{"formula": "Ge2AsP", "sg": "Cm", "xc": "PBE+D3(BJ)", "remark": "doubtful: the gap is so narrow that the bands may be inverted", "electron band mass [m0]": 0.13}
{"formula": "Al2CS", "sg": "#160", "case": "neutral S_C defect, 28-atom supercell, elemental reference states", "xc": "MACE-MPA-0 (machine-learned potential)", "formation energy E_f [eV]": -0.8}
{"formula": "Nb4C2PS", "sg": "#187", "xc": "DFT-PBE", "minimum optical phonon frequency ω_min at the Γ point (imaginary modes negative) [cm^-1]": 100.9}
{"formula": "CoNi2Si6", "sg": "Immm", "case": "(100) surface, 5.7 Å film", "xc": "DFT-PBEsol", "remark": "doubtful", "density of states within about 0.2 eV of the Fermi energy [states/eV per atom]": 0.510}